Computed values

Task: estimate the GGA-PBEsol result for AuAgTi$_{2}$ in P2/m, no. 10 (superlattice period 4 + 4).
Answer: mean atomic volume 16.3 Å3/atom